Q: What does harmonic transition-state theory on RPBE//rev-vdW-DF2 give for the reaction H2O* + O* → 2 OH* on Al/Ir-terminated IrAl(110)?
A: The log10(kf/s⁻¹) at 200 °C, per site at unit coverages is 7.8, the log10(kf/s⁻¹) at 300 °C, per site at unit coverages is 8.5, the log10(kf/s⁻¹) at 400 °C, per site at unit coverages is 8.9 and the base-10 logarithm of the per-site reverse rate constant in s⁻¹ at 300 °C and unit coverages is 9.1.

Q: What does harmonic transition-state theory on rev-vdW-DF2 give for SiC_ad → Cad + Si_ad on the (211) surface of Rh (remark: this method missed its lab check on barriers)?
A: The log10 k_fwd (s⁻¹) at 200 °C is 8.7, the log10 k_fwd (s⁻¹) at 300 °C is 9.5, the log10 k_fwd (s⁻¹) at 400 °C is 10.1 and the base-10 logarithm of the per-site reverse rate constant in s⁻¹ at 300 °C and unit coverages is 0.6.

Task: estimate the harmonic transition-state theory on rev-vdW-DF2 result for Ta(CH3O)3(a) → Ta(CH3O)2(a) + CH3O(a) at the Si-terminated TaSi2(10-12) surface (remark: this method missed its lab check on barriers; the surface itself rearranges; only an estimate, as no saddle converged).
Answer: log10 k_fwd (s⁻¹) at 200 °C 6.4, log10 k_fwd (s⁻¹) at 300 °C 7.6, log10 k_fwd (s⁻¹) at 400 °C 8.4 and base-10 logarithm of the per-site reverse rate constant in s⁻¹ at 300 °C and unit coverages 4.4

Task: estimate the harmonic transition-state theory on RPBE//rev-vdW-DF2 result for the reaction Zn(C2H5)* + H* → Zn* + C2H6* on Ru(0001) precovered with 11.8 O per nm² (simulation cell of 1.02 nm² in the surface plane) (remark: the barrier may be too low, as DFT didn't follow the whole path; DFT didn't follow the whole path).
Answer: log10(kf/s⁻¹) at 200 °C, per site at unit coverages -3.8, log10(kf/s⁻¹) at 300 °C, per site at unit coverages -0.9, log10(kf/s⁻¹) at 400 °C, per site at unit coverages 1.1 and base-10 logarithm of the per-site reverse rate constant in s⁻¹ at 300 °C and unit coverages -0.1

Q: What does harmonic transition-state theory on optB88-vdW//rev-vdW-DF2 give for SiCl2CH3* → CH3* + SiCl2* on the Si-terminated C49-TiSi2(021) surface (a < c < b) (remark: the same calculation in rev-vdW-DF2 missed its lab check on barriers)?
A: The log10 k_fwd (s⁻¹) at 200 °C is -1.6, the log10 k_fwd (s⁻¹) at 300 °C is 0.9, the log10 k_fwd (s⁻¹) at 400 °C is 2.6 and the base-10 logarithm of the per-site reverse rate constant in s⁻¹ at 300 °C and unit coverages is -0.1.

Q: What does harmonic transition-state theory on optB88-vdW//rev-vdW-DF2 give for the decomposition of surface-bound Si2H6 to surface-bound SiH3SiH2 and H on Mo(110) with 5.3 coadsorbed Cl atoms per nm² (simulation cell of 1.12 nm² in the surface plane) (remark: the same calculation in rev-vdW-DF2 missed its lab check on clean surfaces' barriers; an adsorbate has partly split; it may split as it lands)?
A: The log10 k_fwd (s⁻¹) at 200 °C is 12.3, the log10 k_fwd (s⁻¹) at 300 °C is 12.4 and the log10 k_fwd (s⁻¹) at 400 °C is 12.6.

Task: estimate the harmonic transition-state theory on optB88-vdW//rev-vdW-DF2 result for the loss of one I atom from adsorbed ScI3 to the Al/Sc-terminated Al3Sc(111) surface, leaving ScI2* and I* (remark: the same calculation in rev-vdW-DF2 missed its lab check on barriers).
Answer: log10 k_fwd (s⁻¹) at 200 °C 4.8, log10 k_fwd (s⁻¹) at 300 °C 6.2, log10 k_fwd (s⁻¹) at 400 °C 7.1, base-10 logarithm of the per-site reverse rate constant in s⁻¹ at 300 °C and unit coverages 12.0 and log10 of the reaction probability per gas-surface collision at 300 °C 0.0

Task: estimate the harmonic transition-state theory on r2SCAN+rVV10//rev-vdW-DF2 result for CH3CHCH2* → CH2CHCH2* + H* on Ir(111) (remark: the same calculation in rev-vdW-DF2 missed its lab check on barriers).
Answer: log10 k_fwd (s⁻¹) at 200 °C 9.1, log10 k_fwd (s⁻¹) at 300 °C 9.7, log10 k_fwd (s⁻¹) at 400 °C 10.2, base-10 logarithm of the per-site reverse rate constant in s⁻¹ at 300 °C and unit coverages 4.1 and log10 of the reaction probability per gas-surface collision at 300 °C 0.0

Q: What does harmonic transition-state theory on RPBE//rev-vdW-DF2 give for the reaction CHNH* → CH* + NH* on Hf/N-terminated HfN(100) (remark: the program warned about an electronic state; a much lower path may exist)?
A: The log10 k_fwd (s⁻¹) at 200 °C is -9.8, the log10 k_fwd (s⁻¹) at 300 °C is -5.8, the log10 k_fwd (s⁻¹) at 400 °C is -3.0 and the base-10 logarithm of the per-site reverse rate constant in s⁻¹ at 300 °C and unit coverages is 2.0.

Task: estimate the harmonic transition-state theory on optB88-vdW//rev-vdW-DF2 result for the elementary step CpH* → (Cp)* + H* on the Si termination of Mo3Si(110) (remark: the same calculation in rev-vdW-DF2 missed its lab check on barriers).
Answer: log10 k_fwd (s⁻¹) at 200 °C 7.2, log10 k_fwd (s⁻¹) at 300 °C 8.4, log10 k_fwd (s⁻¹) at 400 °C 9.2, base-10 logarithm of the per-site reverse rate constant in s⁻¹ at 300 °C and unit coverages 9.8 and log10 of the reaction probability per gas-surface collision at 300 °C -0.1

Task: estimate the harmonic transition-state theory on r2SCAN+rVV10//rev-vdW-DF2 result for the elementary step CH2C(CH)C(CH2)CH2* + * → CH2C(C)C(CH2)CH2* + H* on RuAl(100) with Al termination (remark: the same calculation in rev-vdW-DF2 missed its lab check on barriers).
Answer: log10 k_fwd (s⁻¹) at 200 °C 2.6, log10 k_fwd (s⁻¹) at 300 °C 4.5, log10 k_fwd (s⁻¹) at 400 °C 5.9 and base-10 logarithm of the per-site reverse rate constant in s⁻¹ at 300 °C and unit coverages 8.4

Task: estimate the harmonic transition-state theory on optB88-vdW//rev-vdW-DF2 result for the loss of one H atom from adsorbed H2O to the Co/Si-terminated CoSi(100) surface, leaving OH* and H* (remark: the same calculation in rev-vdW-DF2 missed its lab check on barriers).
Answer: log10 k_fwd (s⁻¹) at 200 °C 4.6, log10 k_fwd (s⁻¹) at 300 °C 5.9, log10 k_fwd (s⁻¹) at 400 °C 6.9, base-10 logarithm of the per-site reverse rate constant in s⁻¹ at 300 °C and unit coverages 2.0 and log10 of the reaction probability per gas-surface collision at 300 °C -4.2